DFT results

r²SCAN+rVV10 predicts that a free-standing (-111) film of 6 cation layers cut from monoclinic (P21/c) Hf0.5Zr0.5O2 (Hf and Zr in alternate planes, bare, doped with 2 Y for Hf and 1 O vacancy per 44 Å² cell, dopants in the second cation layer) (remark: not checked against measurements; includes a move of the O vacancy to the surface) has a solution energy (taking up bixbyite Y2O3 and giving off monoclinic HfO2) of 0.216 eV per Y and a change on doping in the vacuum-level step (face near the dopants minus far face) of -0.77 eV.

HSE06 on r²SCAN geometries gives an In atom (bonded to 6 O; 4.00 Å from the defect) at an O vacancy (charge +2; the missing O was bonded to 1 In and 3 Zn; nearest metals Zn at 1.9 Å, Zn at 2.1 Å, In at 2.2 Å, Zn at 2.5 Å and Zn at 3.6 Å) in amorphous In-Ga-Zn oxide (In:Ga:Zn = 1:1:4) (remark: such values missed their lab check, which had only other elements; a learned potential made the glass) a quadrupole coupling C_Q of ¹¹⁵In of -137 MHz.

CCSD(T)//ωB97X-D3(BJ) gives the gas-phase electron-impact dissociative ionization e + GeCl2 → GeCl⁺ + Cl + 2e (remark: not checked against measurements) a thermochemical threshold energy at 0 K of 11.40 eV.

RPBE predicts that a Si dangling bond (backed by three Si, a centre of the Pb family) near the interface of interface model 2 of SiO2 on Si(001) (1.2 Å into the Si from interface 2, total charge 0, reaction: Si-H + H2O → Si-OH + H2) (remark: one path at one site in one model; not checked against measurements) has an energy of the initial state relative to the neutral passivated site alone and H2O in the gas of 1.06 eV and an energy of the final state relative to the neutral passivated site alone and H2O in the gas of 0.76 eV.

rev-vdW-DF2 gives the elementary step PH3* → PH2* + H* on the Ru/Si-terminated (110) surface of RuSi in the CsCl structure type (remark: the saddle is mainly another motion than the bond's breaking) a P-H distance in the transition state (breaking bond) of 1.48 Å, a magnitude of the transition state's imaginary frequency (rigid slab) of 68 cm-1, a net Bader charge on the adsorbate in the transition state of 0.10 e and a zero-point correction to the forward barrier of -0.03 eV.

r²SCAN+rVV10 predicts that the reaction Ge2H6(g) + H* → GeH3* + GeH4(g) (exchange with a surface group; the molecule's Ge atom gives one of its own H atoms to the leaving group, and takes the surface's) at a surface Si atom on H-covered Si(001)-2×1, with one Ge atom just under the site (2.36 nm² cell) has a zero-point correction to the adsorption energy before reaction of 0.03 eV and a zero-point correction to the reaction energy (from the separated reactants to the separated products) of -0.02 eV.

DFT-PBEsol predicts that the Mo adatom on Al/Mo-terminated A15 Mo3Al(211) (ideal cut, lowest-energy termination) (remark: not checked against measurements; this ideal face wouldn't be stable in equilibrium) has an effective formation energy (against the bulk, stoichiometric crystal at 300 °C) of 0.51 eV.

transition-state theory on HSE06-D3(BJ)//r²SCAN+rVV10 predicts that the etch step (*O)2Si(OH)2 + SF4(g) → (*O)2SiF(OH) + SF3(OH)(g) (SF4 replacing OH) on α-quartz SiO2(0001) with 9.7 geminal OH groups per nm² (1.44 nm² cell) (remark: r2SCAN+rVV10 missed its lab check on barriers) has a log10 of the rate of crossing the barrier in s⁻¹ (from the gas at 1 Torr, per free site, 25 °C) of -12.8, a log10 of the rate of crossing the barrier in s⁻¹ (from the gas at 1 Torr, per free site, 250 °C) of -7.2, a log10 of the rate of crossing the barrier in s⁻¹ (from the gas at 1 Torr, per free site, 600 °C) of -4.1, a log10 of the rate constant of crossing the barrier in s⁻¹ (from the adsorbed state, 25 °C) of -5.4, a log10 of the rate constant of crossing the barrier in s⁻¹ (from the adsorbed state, 250 °C) of 1.6 and a log10 of the rate constant of crossing the barrier in s⁻¹ (from the adsorbed state, 600 °C) of 5.3.